DFT results

trigonal Br6 Li1 Rb2 Rh1(10$\bar{1}$0) (P$\bar{3}$m1), 12.6 Å thick film by PBEsol => valence band maximum below the vacuum level 5.17 eV
monoclinic C1 F1 Sr1(010) (C2/m), 8.1 Å thick film by HSEsol => valence band maximum below the vacuum level 5.52 eV
tetragonal Ag1 Al2 Cu1 Se4(100) (I$\bar{4}$2m), 8.4 Å thick film by HISS+SOC => valence band maximum below the vacuum level 6.49 eV
orthorhombic Ba1 H4 Mg1(110) (Cmcm), 11.8 Å thick film by r2SCAN+SOC => valence band maximum below the vacuum level 3.49 eV
tetragonal AgSbS$_{2}$ (silver antimony sulfide) (P4mm), (100) face, 11.0 Å thick film by WC => valence band maximum below the vacuum level 4.80 eV
P1 S1 Y1 Zn1, neutral P$_{\mathrm{S}}$ in a sheet, calculated in a cell of 32 atoms by r2SCAN+D3(BJ) (remark: doubtful) => valence band maximum below the vacuum level 6.26 eV
monoclinic Al1 B1 In2 Sb4(010) (Cm), 10.7 Å thick film by HSE06 => valence band maximum below the vacuum level 4.89 eV
HgAs2 (P-3m1), (11-20) surface, 9.2 Å film by HSE06 => valence band maximum below the vacuum level 4.88 eV